Computed values

Formula	Space group	System	Functional	Result	measured
Ta2NbCo9	P4/mmm	+1.5% [110] uniaxial strain	DFT-PBE	length of lattice vector a 3.664 Å; length of lattice vector c 10.84 Å; crystal density 11.24 g/cm³; mean nearest-neighbor separation 2.570 Å; minimum first-shell distance around Nb 2.570 Å; longest Nb–X distance (X = first-shell neighbor) 2.611 Å	-
SiGe	P3m1	-	DFT-r2SCAN	length of lattice vector a 3.905 Å; length of lattice vector c 12.90 Å; crystal density 3.925 g/cm³; mean nearest-neighbor separation 2.388 Å	-
GaAl2SbAs2	I-4m2	at 6 GPa	DFT-PBE	length of lattice vector a 4.061 Å; length of lattice vector c 17.22 Å; crystal density 4.623 g/cm³; mean nearest-neighbor separation 2.462 Å; minimum first-shell distance around Sb 2.579 Å; longest Sb–X distance (X = first-shell neighbor) 2.579 Å	-
Sb2SeTe2	-	2D sheet	DFT-PBEsol	length of lattice vector a 4.155 Å; mean nearest-neighbor separation 2.936 Å; height difference Δz between the highest and lowest atoms 7.226 Å; minimum first-shell distance around Te 2.971 Å; longest Te–X distance (X = first-shell neighbor) 3.131 Å	-
trimolybdenum phosphide	I-42m	-1.5% [001] uniaxial strain	DFT-PBEsol	length of lattice vector a 9.784 Å; length of lattice vector c 4.728 Å; crystal density 9.358 g/cm³; mean nearest-neighbor separation 2.448 Å; minimum first-shell distance around P 2.427 Å; longest P–X distance (X = first-shell neighbor) 2.490 Å	unstrained Mo3P (α-V3S type, I-42m): a = 9.794, c = 4.827 Å, density 9.07 g/cm³ (298 K)
AlB3N4	Imm2	-	r2SCAN+rVV10	length of lattice vector a 2.633 Å; lattice parameter b 12.78 Å; length of lattice vector c 4.692 Å; crystal density 2.429 g/cm³; mean nearest-neighbor separation 1.496 Å	-
CoCuTe4	P2_1/c	-	DFT-PBEsol	length of lattice vector a 6.408 Å; lattice parameter b 6.324 Å; length of lattice vector c 6.319 Å; crystal density 8.211 g/cm³; mean nearest-neighbor separation 2.554 Å; β (conventional cell) 91.72 degrees	-
cadmium dichloride	-	2D sheet	DFT-PBEsol	length of lattice vector a 3.805 Å; mean nearest-neighbor separation 2.623 Å; height difference Δz between the highest and lowest atoms 2.868 Å; minimum first-shell distance around Cl 2.623 Å; longest Cl–X distance (X = first-shell neighbor) 2.623 Å	-
B20 cobalt monosilicide	-	at 12 GPa	DFT-r2SCAN	length of lattice vector a 4.320 Å; crystal density 7.171 g/cm³; mean nearest-neighbor separation 2.265 Å; minimum first-shell distance around Si 2.265 Å; longest Si–X distance (X = first-shell neighbor) 2.672 Å; volumetric change -4.277 %	CoSi (B20, P213) at ambient pressure: density 6.5 g/cm³; CoSi (FeSi type (B20), P213) at ambient pressure: a = 4.44 Å
BaTaO3	Pm-3m	biaxially strained by -1% in the (111) plane	DFT-r2SCAN	length of lattice vector a 4.082 Å; crystal density 8.947 g/cm³; mean nearest-neighbor separation 2.206 Å; minimum first-shell distance around Ta 2.041 Å; longest Ta–X distance (X = first-shell neighbor) 2.041 Å; strain perpendicular to the (111) plane 0.952 %	-
MoSi7C8	R3m	+1% [0001] uniaxial strain	DFT-r2SCAN	length of lattice vector a 3.084 Å; length of lattice vector c 62.55 Å; crystal density 3.758 g/cm³; mean nearest-neighbor separation 1.897 Å; minimum first-shell distance around Mo 2.014 Å; longest Mo–X distance (X = first-shell neighbor) 2.130 Å	-
SrZrPt4	F-43m	-	DFT-PBEsol	length of lattice vector a 7.583 Å; crystal density 14.61 g/cm³; mean nearest-neighbor separation 2.835 Å; minimum first-shell distance around Pt 2.681 Å; longest Pt–X distance (X = first-shell neighbor) 2.681 Å	-
Co3NiSi4	R3	biaxially strained by +0.75% in the (0001) plane	DFT-PBEsol	length of lattice vector a 6.262 Å; length of lattice vector c 7.606 Å; crystal density 6.709 g/cm³; mean nearest-neighbor separation 2.314 Å; minimum first-shell distance around Si 2.309 Å; longest Si–X distance (X = first-shell neighbor) 2.754 Å	-
FeCoPdNi	Pmmm	-3% uniaxial strain along [100]	DFT-PBEsol	length of lattice vector a 3.452 Å; lattice parameter b 3.642 Å; length of lattice vector c 3.722 Å; crystal density 9.930 g/cm³; mean nearest-neighbor separation 2.509 Å; minimum first-shell distance around Fe 2.509 Å	-
Sc2ZnSnO6	P-6m2	at 2 GPa	DFT-PBEsol	length of lattice vector a 3.472 Å; length of lattice vector c 11.34 Å; crystal density 5.193 g/cm³; mean nearest-neighbor separation 2.002 Å; minimum first-shell distance around Sc 2.060 Å; longest Sc–X distance (X = first-shell neighbor) 2.060 Å	-
TiZrS4	P-3m1	biaxially strained by +1.2% in the (0001) plane	r2SCAN+D3(BJ)	length of lattice vector a 3.591 Å; length of lattice vector c 22.86 Å; crystal density 3.477 g/cm³; mean nearest-neighbor separation 2.504 Å; minimum first-shell distance around Zr 2.546 Å; longest Zr–X distance (X = first-shell neighbor) 2.546 Å	-
Nb3V3As2	R32	-	DFT-PBE	length of lattice vector a 7.011 Å; length of lattice vector c 8.570 Å; crystal density 7.940 g/cm³; mean nearest-neighbor separation 2.539 Å; minimum first-shell distance around As 2.726 Å; longest As–X distance (X = first-shell neighbor) 2.812 Å	-
MnTiO3	R3c	-	DFT-PBE	length of lattice vector a 5.189 Å; length of lattice vector c 14.02 Å; crystal density 4.594 g/cm³; mean nearest-neighbor separation 1.925 Å	a = 5.205, c = 13.7 Å (LiNbO3 structure (MnTiO3 II)), density 4.68 g/cm³ (LiNbO3 structure (MnTiO3-II))
LiBi8InTe14	P2/m	-3% uniaxial strain along [010]	PBE+D3(BJ)	length of lattice vector a 7.584 Å; lattice parameter b 4.244 Å; length of lattice vector c 23.76 Å; crystal density 7.774 g/cm³; mean nearest-neighbor separation 3.033 Å; minimum first-shell distance around Bi 3.010 Å	-
rock-salt indium mononitride	Fm-3m	-	DFT-r2SCAN	length of lattice vector a 4.662 Å; crystal density 8.443 g/cm³; mean nearest-neighbor separation 2.331 Å	InN (wurtzite, P63mc): density 6.88 g/cm³ (300 K)
Pt4GeSi3	Pm	-2.4% [100] uniaxial strain	DFT-PBEsol	length of lattice vector a 5.495 Å; lattice parameter b 3.664 Å; length of lattice vector c 6.002 Å; crystal density 12.88 g/cm³; mean nearest-neighbor separation 2.421 Å; minimum first-shell distance around Ge 2.491 Å	-
Nb2MoRu9	P4/mmm	-	DFT-r2SCAN	length of lattice vector a 3.856 Å; length of lattice vector c 11.61 Å; crystal density 11.46 g/cm³; mean nearest-neighbor separation 2.708 Å; minimum first-shell distance around Mo 2.692 Å; longest Mo–X distance (X = first-shell neighbor) 2.727 Å	-
TaNbCo4	R-3m	biaxially strained by +4.5% in the (0001) plane	DFT-PBEsol	length of lattice vector a 4.904 Å; length of lattice vector c 22.31 Å; crystal density 10.93 g/cm³; mean nearest-neighbor separation 2.455 Å; minimum first-shell distance around Nb 2.703 Å; longest Nb–X distance (X = first-shell neighbor) 2.960 Å	-
Re2AgGa	P4/mmm	-	DFT-r2SCAN	length of lattice vector a 2.994 Å; length of lattice vector c 6.668 Å; crystal density 15.28 g/cm³; mean nearest-neighbor separation 2.634 Å	-